{"formula": "La3Ni2Pt7", "sg": "R-3m", "xc": "r²SCAN", "platinum 5d occupation number per atom": 8.9, "platinum 5d band centre (filled states only, Fermi level at zero) [eV]": -3.60}
{"formula": "CaRu2SiP", "sg": "I4mm", "case": "99Ru Mössbauer spectrum", "xc": "r²SCAN", "Ru Mössbauer isomer shift with respect to ruthenium metal [mm/s]": -0.37, "quadrupole coupling eQV_zz at the Ru site [mm/s]": 0.41, "V_zz at the Ru nucleus [×10²¹ V/m²]": 5.27, "EFG asymmetry (Ru)": 0.25}
{"formula": "monoclinic Sc3Mg6Ag", "sg": "No. 11", "xc": "r²SCAN", "mean atoms-in-molecules (AIM) basin volume for Sc [Å3]": 19.1, "mean atoms-in-molecules (AIM) basin volume for Mg [Å3]": 20.7, "mean atoms-in-molecules (AIM) basin volume for Ag [Å3]": 39.5}
{"formula": "tetragonal Cs3PaTe8", "sg": "No. 121", "xc": "r²SCAN+rVV10", "average QTAIM charge of Cs [e]": 0.79, "average QTAIM charge of Pa [e]": 1.85, "average QTAIM charge of Te [e]": -0.53}